RhLaSi<sub>3</sub> (I4mm)
functional: DFT-r2SCAN
maximum phonon energy: 49 meV

BaSr2Sb2 (P-3m1)
functional: r²SCAN+rVV10
u<sub>rms</sub>,∥c(Ba, 298 K): 0.126 Å
r.m.s. amplitude of thermal vibration of Ba transverse to the c-axis at T = 298 K: 0.133 Å
u<sub>rms</sub>,∥c(Sr, 298 K): 0.154 Å
r.m.s. amplitude of thermal vibration of Sr transverse to the c-axis at T = 298 K: 0.119 Å
u<sub>rms</sub>,∥c(Sb, 298 K): 0.140 Å
r.m.s. amplitude of thermal vibration of Sb transverse to the c-axis at T = 298 K: 0.116 Å

CaSrGe<sub>2</sub>N<sub>4</sub> (I-4)
functional: DFT-r2SCAN
Frohlich constant for electrons: 1.05
electron polaron binding energy: 65 meV
polaron mass for electrons: 0.38 m_0
α<sub>h</sub>: 2.06
hole-polaron binding energy E<sub>b</sub>: 133 meV
hole polaron effective mass: 2.0 m_0

AgP<sub>15</sub> (P-1), evaluated at temperature T = 600 K
functional: r²SCAN+rVV10
50% thermal conductivity accumulation frequency: 134 cm⁻¹
90% thermal conductivity accumulation frequency: 227 cm⁻¹